Simulation summary

Compound & System & Theory & Remark & Result \\
\hline
aminated (001) surface of monoclinic HfO$_{2}$ with bridging NH$_{2}$ and OH densities of 3.8 and 3.8 nm⁻², respectively & reaction MoO2Cl2 → MoO2Cl(H)* + Cl* (addition of the surface's O-H to its oxo ligand, with what it took from the surface in brackets, in which further bonds part too), 1.06 nm² cell & rev-vdW-DF2//r2SCAN+rVV10 & not checked against measurements; other bonds change too; the slab has a lower form & final-state energy with products adsorbed, relative to reactants at infinite separation -1.34 eV \\
clean Ru(0001) & tricarbonyl(trimethylenemethane)ruthenium adsorbed on a full inhibitor layer of FC6H4NH2 (bound by FC6H4NH2 → C6H5NF* + ½ H2; 2.5 per nm²), less one molecule per cell,, 1.57 nm² cell & optB88-vdW//r2SCAN+rVV10 & not checked against measurements; it binds more strongly between the inhibitors & ΔE$_{ads}$ for the molecularly adsorbed state (negative = stable) -0.26 eV \\
methylated amorphous SiO2 (a model of SiOCH), with 2.8 Si-CH3 and 1.4 OH per nm², carrying the product of O-H* + Mo(cht)(CO)3 → O-Mo(CO)3(cht·H)* & reaction Mo(CO)3(cht·H)* + H2 → MoH(CO)3* + cht·H2, 1.45 nm² cell, gas at 10 Pa & transition-state theory on rev-vdW-DF2//r2SCAN+rVV10 & not checked against measurements; a higher saddle may lie on the way; one patch of a glass that a learned potential made; the precursor's own reaction is doubtful; the slab may have a lower form; with estimated vibrations & activation energy for reaction out of the adsorbed state from the Arrhenius equation at 250 °C 0.99 eV; log10[k(250 °C)/s⁻¹] for the adsorbed precursor state reacting 0.4; log10 of the back-reaction rate constant in s⁻¹ at 250 °C 3.5; base-10 logarithm of the reactive sticking coefficient, 250 °C -12.6 \\
TiN(100) (clean surface) & bis(acetylacetonato)dicarbonylruthenium adsorbed, 1.78 nm² cell & transition-state theory on r2SCAN+rVV10 & not checked against measurements; the adsorbed molecule has a nearly broken bond & Arrhenius E$_{a}$ for molecular desorption at 250 °C 3.68 eV; log10 of the pre-exponential factor for molecular desorption in s⁻¹ at 250 °C 19.8; log10 of the rate constant for non-dissociative desorption in s⁻¹ at 150 °C -24.0; log10 of the rate constant for non-dissociative desorption in s⁻¹ at 250 °C -15.6; log10 of the rate constant for non-dissociative desorption in s⁻¹ at 350 °C -9.9; log10 of the rate constant for non-dissociative desorption in s⁻¹ at 450 °C -5.9 \\
W(110), with half a layer of O in threefold hollows (2×1) & reaction MoCl5 → MoCl4* + Cl* at a full inhibitor layer of aniline (bound by aniline → C6H6N* + ½ H2; 3.5 per nm²), less one molecule per cell,, 1.70 nm² cell & r2SCAN+rVV10 & not checked against measurements; a structure isn't fully relaxed & final-state energy with products adsorbed, relative to reactants at infinite separation -2.58 eV \\
clean Cu(110) & reaction Ru(EtCp)2 → C14H17Ru* + H* (by C-H scission; Ru(EtCp)2 = bis(ethylcyclopentadienyl)ruthenium), 1.08 nm² cell & rev-vdW-DF2//r2SCAN+rVV10 & r2SCAN+rVV10 missed its lab check on barriers & apparent activation energy relative to the separated reactants 0.05 eV \\
amorphous MoO$_{3}$ with 4.1 × 10¹⁴ OH/cm² (model of Mo native oxide) & reaction O-[C4H12NSi]* + MoO2Cl2 → O-MoO2Cl* + [C4H12NSi]Cl at a full inhibitor layer of bis(dimethylamino)dimethylsilane (bound by SiMe2(NMe2)2 + H* → SiC4H12N* + C2H7N; 2.0 per nm²), less one molecule per cell,, 1.46 nm² cell, gas at 10 Pa & transition-state theory on r2SCAN+rVV10 & not checked against measurements; one patch of a glass that a learned potential made; with estimated vibrations & log10 of the attempt frequency for reaction from the adsorbed state in s⁻¹ at 400 °C 12.0; log10[k(400 °C)/s⁻¹] for the adsorbed precursor state reacting 2.0 \\
Mo(110), with half a layer of O in threefold hollows (2×1) & reaction MoO2Cl2 → MoO2Cl* + Cl* at a full inhibitor layer of aniline (bound by aniline → C6H6N* + ½ H2; 3.9 per nm²), less one molecule per cell,, 1.82 nm² cell, gas at 10 Pa & transition-state theory on r2SCAN+rVV10 & not checked against measurements; a higher saddle may lie on the way; the inhibitors move aside, over an unknown barrier; with estimated vibrations & log10 of the attempt frequency for reaction from the adsorbed state in s⁻¹ at 400 °C 13.2; log10[k(400 °C)/s⁻¹] for the adsorbed precursor state reacting 0.7 \\